Computed values

crystal & symmetry & theory & result \\
\hline
F$_{6}$IrLiNi & No. 102 & r2SCAN+U & electron effective mass m$_{n}$* (density of states) 15 m₀; effective density of states at the conduction band edge at 300 K 1.5e+21 per cm³; splitting between the lowest CB and the next like-spin CB 0.00 eV; hole effective mass m$_{p}$* 16 m₀; m$_{h}$* (DOS) 10 m₀; N$_{v}$ at 300 K 8.3e+20 per cm³ \\
FeGaSc$_{4}$ & No. 2 & r²SCAN & Sc 3d orbital occupancy per atom 1.8; occupied Sc 3d band center relative to the Fermi level -1.35 eV; Fe 3d orbital occupancy per atom 6.9; occupied Fe 3d band center relative to the Fermi level -2.21 eV; Ga 4s orbital occupancy per atom 1.3; occupied Ga 4s band center relative to the Fermi level -6.29 eV \\
Ta3Rh2Pt3 & Immm & r²SCAN & Im ε$_{inter}$ at ħω = 3 eV 20; Im ε$_{inter}$ at ħω = 5 eV 12 \\
CrMn$_{2}$Ti & No. 225 & r²SCAN & magnetization 0.20 T; Fermi-level spin polarization -29 % \\
P$_{3}$Ra & No. 12 & r2SCAN+rVV10 shifted to the HSE06 gap & refractive index in the long-wavelength limit 2.92; electronic part of the relative permittivity (ε$_{el}$) 8.51; refractive index at a wavelength of 589 nm 3.51; long-wavelength refractive-index anisotropy 0.225; birefringence at 589 nm 0.468; direct absorption onset at α = 1 μm⁻¹ 1.89 eV \\
Ag$_{3}$Sc$_{3}$Te$_{8}$Zr & No. 166 & r2SCAN+rVV10 & occupied Te 5s band center relative to the valence band maximum -11.27 eV; Te 5p orbital occupancy per atom 4.7; occupied Te 5p band center relative to the valence band maximum -2.84 eV \\
LaY2Cu3 & P4/mmm & r²SCAN & unscreened plasma energy of the conduction electrons 4.92 eV; smallest eigenvalue of the unscreened plasma frequency tensor 4.07 eV; lowest plasmon energy 10.25 eV; plasmonic quality factor −ε$_{1}$/ε$_{2}$ at 633 nm 0.38; absorptance averaged over the solar spectrum in the opaque limit 39 %; visible light transmission (VLT) through a 10 nm film 43 % \\
tetragonal GdFe2Ge2 & I4/mmm & r²SCAN & Fe–Ge nearest-neighbor distance 2.45 angstrom; Gd–Ge nearest-neighbor distance 3.05 angstrom \\
Mg2Rh4GaGe & P4/mmm & r²SCAN & density of states at the Fermi level 0.19 per eV per atom \\
pyrite-type RhTe$_{2}$ & - & r²SCAN & plasma frequency 4.01 eV; √⟨v_F²⟩ 4.69 ×10⁵ m/s; ρ$_{0}$ × λ 15.0 ×10⁻¹⁶ Ω m² \\
As$_{2}$Co$_{2}$O$_{7}$ & No. 8 & r2SCAN+U & stiffness coefficient c$_{44}$ 65.2 GPa; stiffness coefficient c$_{55}$ 47.1 GPa; stiffness coefficient c$_{66}$ 28.1 GPa; stiffness coefficient c$_{15}$ 23.3 GPa; stiffness coefficient c$_{25}$ 16.6 GPa; stiffness coefficient c$_{35}$ 7.5 GPa \\
Cl$_{6}$RbTl$_{2}$Y & No. 146 & HSE06 & computed bandgap energy 5.28 eV \\